Relaxed structures from a DFT study of Ni(CH2CHCH2)Cp adsorbed on Ni/Si-terminated NiSi(111) precovered with 1.9 (Cp) per nm²

They can include metastable forms and reference structures, such as a clean host or a free molecule. Learned potentials proposed many of the starting structures, and made any amorphous part.

A slab (C23H25Ni57Si64), relaxed in rev-vdW-DF2 with the first 68 atoms held:
169
Lattice="12.7812 0 0 -2.3901 12.0786 0 0 0 27.5" pbc="T T F"
Si 12.391 1.375 6
Si 5.402 4.395 6
Si 11.195 7.415 6
Si 4.207 10.434 6
Ni 7.761 0.351 6.214
Ni 0.773 3.371 6.214
Ni 6.566 6.391 6.214
Ni -0.422 9.41 6.214
Si 2.795 2.331 6.349
Si 8.588 5.351 6.349
Si 1.6 8.37 6.349
Si 7.393 11.39 6.349
Si 8.068 2.721 6.425
Si 1.08 5.741 6.425
Si 6.873 8.76 6.425
Si -0.115 11.78 6.425
Ni 10.09 1.681 6.56
Ni 3.102 4.701 6.56
Ni 8.895 7.721 6.56
Ni 1.907 10.74 6.56
Si 5.46 0.657 6.774
Si 11.253 3.677 6.774
Si 4.265 6.697 6.774
Si 10.058 9.716 6.774
Ni 4.741 2.824 7.511
Ni 10.534 5.844 7.511
Ni 3.546 8.863 7.511
Ni 9.339 11.883 7.511
Ni 1.213 1.257 7.78
Ni 7.007 4.277 7.78
Ni 0.018 7.296 7.78
Ni 5.811 10.316 7.78
Si 7.483 0.404 8.517
Si 0.494 3.424 8.517
Si 6.288 6.443 8.517
Si -0.701 9.463 8.517
Ni 8.646 2.4 8.731
Ni 1.658 5.42 8.731
Ni 7.451 8.439 8.731
Ni 0.463 11.459 8.731
Si 10.668 1.36 8.866
Si 3.16 1.75 8.942
Si 3.68 4.379 8.866
Si 8.953 4.77 8.942
Si 9.473 7.399 8.866
Si 1.965 7.789 8.942
Si 2.485 10.419 8.866
Si 7.758 10.809 8.942
Ni 5.182 0.71 9.077
Ni 10.975 3.73 9.077
Ni 3.987 6.749 9.077
Ni 9.78 9.769 9.077
Si 6.345 2.706 9.291
Si -0.643 5.725 9.291
Si 5.15 8.745 9.291
Si -1.838 11.765 9.291
Ni -0.167 1.853 10.028
Ni 5.627 4.873 10.028
Ni -1.362 7.892 10.028
Ni 4.432 10.912 10.028
Ni 9.087 0.286 10.296
Ni 2.099 3.305 10.296
Ni 7.892 6.325 10.296
Ni 0.903 9.345 10.296
Si 8.368 2.453 11.033
Si 1.38 5.472 11.033
Si 7.173 8.492 11.033
Si 0.185 11.512 11.033
Ni 8.354 10.503 11.247
Ni 3.75 1.456 11.257
Ni 9.522 4.467 11.254
Ni 2.536 7.49 11.268
Si 5.733 0.36 11.42
Si 11.038 0.784 11.442
Si 11.523 3.393 11.421
Si 4.053 3.787 11.43
Si 4.532 6.413 11.393
Si 10.387 9.441 11.438
Si 2.864 9.82 11.446
Si 9.848 6.816 11.46
Ni 6.079 2.717 11.568
Ni -0.907 5.75 11.584
Ni 4.897 8.756 11.562
Ni -2.102 11.789 11.596
Si 1.481 1.698 11.749
Si 0.247 7.784 11.745
Si 6.068 10.766 11.719
Si 7.251 4.742 11.81
Ni 7.64 0.871 12.584
Ni 0.659 3.867 12.584
Ni 6.443 6.917 12.605
Ni -0.53 9.987 12.68
Ni 9.925 2.341 12.825
Ni 2.902 5.295 12.803
Ni 8.762 8.407 12.794
Ni 1.775 11.357 12.805
Ni 11.494 0.395 13.646
Ni 4.566 3.362 13.62
Si 9.217 4.418 13.636
Ni 3.448 9.376 13.639
Si 7.967 10.436 13.605
Si 3.395 1.317 13.661
Ni 10.416 6.453 13.673
Si 2.186 7.381 13.652
Ni 1.058 1.536 13.891
Si 4.798 5.723 13.92
Ni -0.133 7.774 13.895
Ni 5.676 10.707 13.864
Si 6.773 2.515 13.96
Si 11.853 2.673 14.041
Ni 6.874 4.738 14.027
Si -0.145 5.563 13.966
Si 3.651 11.699 14.047
Si 5.601 8.505 14.078
Si 10.622 8.798 14.128
Si 9.276 0.637 14.238
Si 2.315 3.552 14.23
Si 8.193 6.727 14.182
Si -1.718 11.392 14.162
Si 1.216 9.668 14.259
C 7.083 1.695 15.694
C 0.154 4.725 15.682
C 5.003 6.346 15.739
C 6.161 0.454 15.822
C 11.96 3.527 15.815
C 5.972 7.563 15.768
C 1.562 4.104 15.944
C 7.405 6.955 15.913
C 8.517 1.143 15.963
C 5.849 5.163 16.133
H -0.306 7.782 16.128
Ni -1.966 9.994 16.099
C 1.134 10.177 16.109
H 1.215 11.276 16.111
H 11.521 0.002 16.236
H 5.16 0.712 16.202
H 10.958 3.823 16.162
C 7.18 5.495 16.213
H 8.035 9.622 16.185
H 4.072 6.481 16.308
H 9.174 1.885 16.448
H 5.421 4.2 16.413
H 2.25 4.82 16.424
H 6.834 2.428 16.485
H -0.059 5.468 16.475
H 7.967 4.839 16.589
H 8.039 7.468 16.643
H 5.753 8.235 16.616
H 2.071 9.793 16.558
C -0.076 2.593 16.719
C 4.569 11.607 16.695
C 1.233 2.902 16.785
C 5.857 11.994 16.786
C -0.631 8.514 16.879
C 8.797 9.957 16.887
C 9.383 11.267 16.911
C -0.018 9.749 16.958
H 4.157 10.7 17.14
H 12.234 1.741 17.205
H 1.99 2.328 17.324
H 6.639 11.457 17.325
H -1.211 8.107 17.708
H -0.159 10.327 17.876
C 9.191 9.29 18.085
C 10.185 11.349 18.084
H 0.399 0.125 18.382
H 8.916 8.276 18.372
C 10.03 10.146 18.819
H 10.543 9.896 19.746

A slab (C23H25Ni57Si64), relaxed in rev-vdW-DF2 with the first 68 atoms held:
169
Lattice="12.7812 0 0 -2.3901 12.0786 0 0 0 27.5" pbc="T T F"
Si 12.391 1.375 6
Si 5.402 4.395 6
Si 11.195 7.415 6
Si 4.207 10.434 6
Ni 7.761 0.351 6.214
Ni 0.773 3.371 6.214
Ni 6.566 6.391 6.214
Ni -0.422 9.41 6.214
Si 2.795 2.331 6.349
Si 8.588 5.351 6.349
Si 1.6 8.37 6.349
Si 7.393 11.39 6.349
Si 8.068 2.721 6.425
Si 1.08 5.741 6.425
Si 6.873 8.76 6.425
Si -0.115 11.78 6.425
Ni 10.09 1.681 6.56
Ni 3.102 4.701 6.56
Ni 8.895 7.721 6.56
Ni 1.907 10.74 6.56
Si 5.46 0.657 6.774
Si 11.253 3.677 6.774
Si 4.265 6.697 6.774
Si 10.058 9.716 6.774
Ni 4.741 2.824 7.511
Ni 10.534 5.844 7.511
Ni 3.546 8.863 7.511
Ni 9.339 11.883 7.511
Ni 1.213 1.257 7.78
Ni 7.007 4.277 7.78
Ni 0.018 7.296 7.78
Ni 5.811 10.316 7.78
Si 7.483 0.404 8.517
Si 0.494 3.424 8.517
Si 6.288 6.443 8.517
Si -0.701 9.463 8.517
Ni 8.646 2.4 8.731
Ni 1.658 5.42 8.731
Ni 7.451 8.439 8.731
Ni 0.463 11.459 8.731
Si 10.668 1.36 8.866
Si 3.16 1.75 8.942
Si 3.68 4.379 8.866
Si 8.953 4.77 8.942
Si 9.473 7.399 8.866
Si 1.965 7.789 8.942
Si 2.485 10.419 8.866
Si 7.758 10.809 8.942
Ni 5.182 0.71 9.077
Ni 10.975 3.73 9.077
Ni 3.987 6.749 9.077
Ni 9.78 9.769 9.077
Si 6.345 2.706 9.291
Si -0.643 5.725 9.291
Si 5.15 8.745 9.291
Si -1.838 11.765 9.291
Ni -0.167 1.853 10.028
Ni 5.627 4.873 10.028
Ni -1.362 7.892 10.028
Ni 4.432 10.912 10.028
Ni 9.087 0.286 10.296
Ni 2.099 3.305 10.296
Ni 7.892 6.325 10.296
Ni 0.903 9.345 10.296
Si 8.368 2.453 11.033
Si 1.38 5.472 11.033
Si 7.173 8.492 11.033
Si 0.185 11.512 11.033
Ni 9.539 4.461 11.214
Ni 3.731 1.455 11.255
Ni 2.557 7.486 11.257
Ni 8.324 10.508 11.276
Si 5.746 0.396 11.387
Si 11.049 0.764 11.408
Si 11.561 3.418 11.372
Si 4.592 6.413 11.426
Si 10.309 9.407 11.44
Si 2.839 9.86 11.413
Si 4.058 3.797 11.474
Si 9.838 6.805 11.487
Ni 4.835 8.757 11.494
Ni 6.089 2.738 11.58
Ni -0.902 5.754 11.569
Ni -2.103 11.766 11.564
Si 0.277 7.75 11.724
Si 1.454 1.725 11.817
Si 7.25 4.758 11.789
Si 6.046 10.763 11.848
Ni 7.648 0.886 12.619
Ni 0.672 3.921 12.624
Ni -0.552 9.936 12.592
Ni 9.944 2.331 12.747
Ni 6.481 6.936 12.692
Ni 3.019 5.407 12.822
Ni 1.722 11.393 12.797
Ni 8.75 8.334 12.896
Ni 11.604 0.38 13.604
Si 3.445 1.409 13.637
Si 9.24 4.385 13.566
Si 2.17 7.404 13.64
Ni 3.311 9.455 13.594
Ni 4.653 3.425 13.7
Ni 10.439 6.393 13.7
Si 5.392 8.609 13.714
Si 8.031 10.431 13.666
Si 11.816 2.732 13.927
Ni -0.114 7.701 13.869
Si 3.621 11.793 13.932
Ni 1.12 1.744 14.043
Ni 6.929 4.73 13.98
Si -1.385 11.595 13.969
Si 6.802 2.51 14.084
Si -0.193 5.502 14.099
Si 10.652 8.707 14.092
Ni 5.702 10.781 14.11
Si 9.405 0.697 14.194
Si 2.426 3.745 14.205
Si 4.912 5.771 14.158
Si 1.103 9.696 14.229
Si 8.209 6.599 14.361
C -1.062 10.784 15.711
C 6.232 0.316 15.755
C 7.18 1.549 15.768
C 12.033 3.315 15.757
C 0.189 4.556 15.786
H 6.566 8.472 15.763
C 8.626 0.974 15.928
C 1.637 3.988 15.939
C 10.805 9.538 15.866
C 4.576 6.338 15.981
H 3.786 7.114 15.959
C 0.38 10.24 15.953
C 0.128 2.153 16.145
C 1.446 2.523 16.246
H 8.841 3.66 16.211
C 4.708 11.232 16.17
H 5.304 0.45 16.331
H 9.806 9.777 16.264
C 6.031 11.593 16.261
H 12.503 1.179 16.421
H 11.116 3.419 16.35
H 4.125 5.436 16.43
H 10.43 5.829 16.434
H 1.045 10.989 16.415
H 4.304 10.261 16.459
H -1.296 11.525 16.498
H 2.25 1.883 16.613
H 6.939 2.213 16.612
H -0.044 5.218 16.639
Ni 7.631 6.18 16.554
H 6.827 10.956 16.648
H 9.242 1.519 16.66
H 2.243 4.533 16.675
C 6.585 7.867 16.675
C -1.149 8.62 16.721
C 0.138 9.014 16.782
C 8.728 4.45 16.946
C 5.695 6.793 16.873
C 9.58 5.606 17.076
H 11.248 7.704 17.164
H 0.939 8.467 17.285
H 6.99 8.391 17.547
H 5.546 6.498 17.918
C 7.735 4.529 17.958
H 6.928 3.82 18.127
C 9.124 6.365 18.188
H 9.541 7.305 18.54
C 7.986 5.709 18.721
H 7.37 6.075 19.54

A slab (C23H25Ni57Si64), relaxed in rev-vdW-DF2 with the first 68 atoms held:
169
Lattice="12.7812 0 0 -2.3901 12.0786 0 0 0 27.5" pbc="T T F"
Si 12.391 1.375 6
Si 5.402 4.395 6
Si 11.195 7.415 6
Si 4.207 10.434 6
Ni 7.761 0.351 6.214
Ni 0.773 3.371 6.214
Ni 6.566 6.391 6.214
Ni -0.422 9.41 6.214
Si 2.795 2.331 6.349
Si 8.588 5.351 6.349
Si 1.6 8.37 6.349
Si 7.393 11.39 6.349
Si 8.068 2.721 6.425
Si 1.08 5.741 6.425
Si 6.873 8.76 6.425
Si -0.115 11.78 6.425
Ni 10.09 1.681 6.56
Ni 3.102 4.701 6.56
Ni 8.895 7.721 6.56
Ni 1.907 10.74 6.56
Si 5.46 0.657 6.774
Si 11.253 3.677 6.774
Si 4.265 6.697 6.774
Si 10.058 9.716 6.774
Ni 4.741 2.824 7.511
Ni 10.534 5.844 7.511
Ni 3.546 8.863 7.511
Ni 9.339 11.883 7.511
Ni 1.213 1.257 7.78
Ni 7.007 4.277 7.78
Ni 0.018 7.296 7.78
Ni 5.811 10.316 7.78
Si 7.483 0.404 8.517
Si 0.494 3.424 8.517
Si 6.288 6.443 8.517
Si -0.701 9.463 8.517
Ni 8.646 2.4 8.731
Ni 1.658 5.42 8.731
Ni 7.451 8.439 8.731
Ni 0.463 11.459 8.731
Si 10.668 1.36 8.866
Si 3.16 1.75 8.942
Si 3.68 4.379 8.866
Si 8.953 4.77 8.942
Si 9.473 7.399 8.866
Si 1.965 7.789 8.942
Si 2.485 10.419 8.866
Si 7.758 10.809 8.942
Ni 5.182 0.71 9.077
Ni 10.975 3.73 9.077
Ni 3.987 6.749 9.077
Ni 9.78 9.769 9.077
Si 6.345 2.706 9.291
Si -0.643 5.725 9.291
Si 5.15 8.745 9.291
Si -1.838 11.765 9.291
Ni -0.167 1.853 10.028
Ni 5.627 4.873 10.028
Ni -1.362 7.892 10.028
Ni 4.432 10.912 10.028
Ni 9.087 0.286 10.296
Ni 2.099 3.305 10.296
Ni 7.892 6.325 10.296
Ni 0.903 9.345 10.296
Si 8.368 2.453 11.033
Si 1.38 5.472 11.033
Si 7.173 8.492 11.033
Si 0.185 11.512 11.033
Ni 3.745 1.454 11.261
Ni 9.519 4.473 11.253
Ni 2.543 7.491 11.263
Ni 8.347 10.499 11.254
Si 5.729 0.358 11.423
Si 11.027 0.797 11.439
Si 11.52 3.4 11.417
Si 4.052 3.786 11.426
Si 4.537 6.414 11.391
Si 10.375 9.43 11.432
Si 9.839 6.827 11.486
Si 2.864 9.821 11.453
Ni 6.078 2.715 11.569
Ni -0.912 5.758 11.586
Ni 4.895 8.758 11.568
Ni -2.127 11.787 11.557
Si 0.262 7.77 11.736
Si 6.062 10.768 11.72
Si 1.473 1.693 11.75
Si 7.25 4.744 11.81
Ni 7.638 0.87 12.586
Ni 0.65 3.872 12.59
Ni 6.443 6.921 12.609
Ni -0.52 9.964 12.635
Ni 9.918 2.35 12.829
Ni 2.902 5.298 12.797
Ni 8.805 8.443 12.849
Ni 1.774 11.35 12.814
Ni 11.486 0.408 13.64
Ni 4.563 3.357 13.615
Si 9.224 4.433 13.637
Si 2.17 7.376 13.647
Si 7.967 10.448 13.616
Si 3.387 1.316 13.659
Ni 10.411 6.471 13.697
Ni 3.428 9.371 13.655
Ni 1.056 1.574 13.899
Si 4.796 5.719 13.911
Ni -0.151 7.76 13.874
Ni 5.673 10.701 13.867
Si -1.702 11.435 13.928
Si 6.768 2.509 13.962
Si 11.838 2.687 14.044
Ni 6.872 4.732 14.025
Si -0.173 5.55 13.981
Si 5.585 8.498 14.091
Si 3.646 11.691 14.052
Si 9.268 0.64 14.241
Si 2.319 3.575 14.229
Si 8.187 6.735 14.184
Si 10.653 8.84 14.327
Si 1.167 9.652 14.258
C 7.071 1.688 15.699
C 0.15 4.712 15.7
C 4.987 6.328 15.735
C 6.155 0.441 15.829
C 11.963 3.506 15.828
C 5.957 7.543 15.776
C 1.565 4.102 15.948
C 7.388 6.928 15.915
C 8.509 1.143 15.966
C 5.829 5.139 16.121
H -0.213 7.609 16.121
C 1.009 10.178 16.095
H 0.876 11.275 16.079
H 5.151 0.688 16.207
H 10.966 3.791 16.201
C 7.161 5.466 16.201
H 7.992 9.54 16.206
H 9.271 11.905 16.19
H 4.052 6.459 16.298
H 9.163 1.889 16.448
H 5.397 4.176 16.395
H 2.244 4.814 16.446
H 6.819 2.42 16.489
H -0.064 5.447 16.497
H 2.022 10.004 16.511
H 7.947 4.807 16.576
H 5.738 8.206 16.631
Ni 10.799 9.546 16.59
C -0.054 2.551 16.694
H 8.021 7.425 16.654
C 4.57 11.6 16.702
C 1.254 2.874 16.758
C 5.855 11.994 16.792
C 8.762 9.837 16.914
C 9.421 11.118 16.927
C -0.487 8.253 16.965
C 0.019 9.558 17.034
H 4.165 10.688 17.145
H 12.273 1.675 17.154
H 2.022 2.29 17.272
H 6.641 11.461 17.331
H -0.791 7.718 17.869
H 0.024 10.028 18.025
C 10.296 11.141 18.034
C 9.202 9.104 18.058
H -1.809 11.95 18.301
H 8.888 8.106 18.354
C 10.16 9.897 18.729
H 10.742 9.59 19.596

A slab (C23H25Ni57Si64), relaxed in rev-vdW-DF2 with the first 68 atoms held:
169
Lattice="12.7812 0 0 -2.3901 12.0786 0 0 0 27.5" pbc="T T F"
Si 12.391 1.375 6
Si 5.402 4.395 6
Si 11.195 7.415 6
Si 4.207 10.434 6
Ni 7.761 0.351 6.214
Ni 0.773 3.371 6.214
Ni 6.566 6.391 6.214
Ni -0.422 9.41 6.214
Si 2.795 2.331 6.349
Si 8.588 5.351 6.349
Si 1.6 8.37 6.349
Si 7.393 11.39 6.349
Si 8.068 2.721 6.425
Si 1.08 5.741 6.425
Si 6.873 8.76 6.425
Si -0.115 11.78 6.425
Ni 10.09 1.681 6.56
Ni 3.102 4.701 6.56
Ni 8.895 7.721 6.56
Ni 1.907 10.74 6.56
Si 5.46 0.657 6.774
Si 11.253 3.677 6.774
Si 4.265 6.697 6.774
Si 10.058 9.716 6.774
Ni 4.741 2.824 7.511
Ni 10.534 5.844 7.511
Ni 3.546 8.863 7.511
Ni 9.339 11.883 7.511
Ni 1.213 1.257 7.78
Ni 7.007 4.277 7.78
Ni 0.018 7.296 7.78
Ni 5.811 10.316 7.78
Si 7.483 0.404 8.517
Si 0.494 3.424 8.517
Si 6.288 6.443 8.517
Si -0.701 9.463 8.517
Ni 8.646 2.4 8.731
Ni 1.658 5.42 8.731
Ni 7.451 8.439 8.731
Ni 0.463 11.459 8.731
Si 10.668 1.36 8.866
Si 3.16 1.75 8.942
Si 3.68 4.379 8.866
Si 8.953 4.77 8.942
Si 9.473 7.399 8.866
Si 1.965 7.789 8.942
Si 2.485 10.419 8.866
Si 7.758 10.809 8.942
Ni 5.182 0.71 9.077
Ni 10.975 3.73 9.077
Ni 3.987 6.749 9.077
Ni 9.78 9.769 9.077
Si 6.345 2.706 9.291
Si -0.643 5.725 9.291
Si 5.15 8.745 9.291
Si -1.838 11.765 9.291
Ni -0.167 1.853 10.028
Ni 5.627 4.873 10.028
Ni -1.362 7.892 10.028
Ni 4.432 10.912 10.028
Ni 9.087 0.286 10.296
Ni 2.099 3.305 10.296
Ni 7.892 6.325 10.296
Ni 0.903 9.345 10.296
Si 8.368 2.453 11.033
Si 1.38 5.472 11.033
Si 7.173 8.492 11.033
Si 0.185 11.512 11.033
Ni 2.544 7.467 11.225
Ni 3.732 1.452 11.265
Ni 9.523 4.468 11.251
Ni 8.348 10.512 11.269
Si 5.718 0.355 11.423
Si 11.027 0.802 11.41
Si 11.539 3.421 11.391
Si 4.06 3.784 11.413
Si 4.559 6.425 11.379
Si 10.37 9.429 11.403
Si 9.856 6.805 11.493
Si 2.847 9.807 11.486
Ni 6.08 2.712 11.564
Ni -0.896 5.763 11.601
Ni 4.89 8.764 11.567
Ni -2.131 11.79 11.55
Si 6.064 10.769 11.73
Si 1.462 1.7 11.849
Si 7.253 4.743 11.816
Si 0.257 7.778 11.772
Ni -0.475 9.947 12.536
Ni 7.626 0.88 12.595
Ni 0.667 3.89 12.613
Ni 6.455 6.931 12.617
Ni 9.908 2.337 12.798
Ni 2.944 5.332 12.765
Ni 8.775 8.418 12.804
Ni 1.76 11.35 12.857
Ni 11.471 0.392 13.597
Ni 4.61 3.388 13.61
Si 9.238 4.434 13.641
Si 2.228 7.362 13.632
Si 7.949 10.428 13.65
Si 3.429 1.35 13.661
Ni 10.44 6.47 13.731
Ni 3.437 9.4 13.705
Si 11.83 2.708 13.921
Si 4.824 5.743 13.936
Ni 5.664 10.723 13.879
Si -1.731 11.392 13.894
Si 6.786 2.529 13.986
Ni 6.904 4.757 14.034
Ni -0.099 7.766 13.954
Si 10.715 8.877 14.021
Ni 1.082 1.578 14.094
Si -0.14 5.543 14.101
Si 5.587 8.52 14.082
Si 3.646 11.736 14.055
Si 9.273 0.65 14.233
Si 2.398 3.642 14.181
Si 8.197 6.754 14.201
Si 1.21 9.586 14.247
C 7.095 1.695 15.721
C 12.017 3.333 15.737
C 6.169 0.455 15.838
C 0.205 4.547 15.764
C 5.03 6.367 15.759
C 5.973 7.606 15.775
C 1.635 3.934 15.914
C 7.419 7.039 15.934
C 8.53 1.134 15.965
H 5.169 0.688 16.236
C 0.066 2.158 16.187
C 5.903 5.216 16.185
C 1.394 2.488 16.276
H 11.076 3.491 16.284
C 7.22 5.587 16.283
H 4.095 6.493 16.324
H 9.121 10.185 16.36
H 12.418 1.201 16.49
H 9.19 1.856 16.474
H 6.856 2.426 16.517
H 5.501 4.241 16.462
H 2.276 4.485 16.621
H 8.025 4.946 16.649
H -0.013 5.208 16.619
H 10.398 6.498 16.606
H 8.053 7.603 16.634
H 5.735 8.285 16.612
H 2.174 1.833 16.668
C 4.589 11.57 16.656
C 5.882 11.947 16.735
H -0.106 7.885 16.925
H -1.311 10.956 16.895
H 4.176 10.643 17.06
H 6.677 11.381 17.224
C 9.435 10.358 17.396
C 10.758 6.916 17.546
C -0.824 7.653 17.712
C -2.028 10.798 17.707
Ni 10.376 8.923 18.264
H 7.724 9.383 18.333
C 8.664 9.913 18.507
H -1.841 11.37 18.623
C 10.076 6.931 18.8
H 9.104 6.486 19.003
C -0.716 8.047 19.102
H 0.107 8.607 19.537
H 8.733 10.433 19.468
C 10.914 7.583 19.779
H 10.68 7.717 20.831
